First-principles data

orthorhombic Cr₂Ti₂CN (Imma)
functional: PBEsol+DMFT
largest lasting moment of a d shell in the paramagnet: 0.254 μB
largest instantaneous moment of a d shell: 1.961 μB
mass enhancement of the quasiparticles: 1.262

monoclinic CuBO₂ (C2/c)
functional: HSE06+D3
density: 4.049 g/cm³
mean distance to the nearest neighbour: 1.576 Å
lattice constant a: 5.714 Å
lattice constant b: 8.155 Å
lattice constant c: 4.040 Å
β of the conventional cell: 112.1 °

rhombohedral intermetallic Y₂Au₃Zn (R3̄m)
functional: N12
energy of formation: -0.51 eV per atom

triclinic TiCu₂BaS₃Se (P1)
functional: rev-vdW-DF2
remark: doubtful: it includes the strain energy of another functional's geometry
energy of formation: -1.17 eV per atom